{"compound": "O-site C near the a-HfO2/a-InGa3Zn2O8 interface", "system": "1.9 Å into the amorphous InGa3Zn2O8 from interface 1", "method": "TASK", "remark": "one site in one model; the glass itself may hold the carrier; includes a wider rearrangement of the stack; an unsure charge correction; the same calculation in HSE06 missed its lab check", "transition level above valence band of amorphous InGa3Zn2O8 (+6/+4) [eV]": 2.49}
{"compound": "near-interfacial O_i defect in an a-Al2O3/a-InGa3Zn2O8 stack", "system": "2.2 Å into the amorphous InGa3Zn2O8 from interface 1, bonded to 1 Al + 1 In + 1 Zn at charge +2, bonded to 2 Al + 1 Ga + 1 Zn at charge -2", "method": "TASK", "remark": "one site in one model; the glass itself may hold the carrier; includes a wider rearrangement of the stack; the defect moves or rebonds away from this site; not converged with the cell's size; the same calculation in HSE06 missed its lab check", "transition level above valence band of amorphous InGa3Zn2O8 (+2/0) [eV]": 0.54}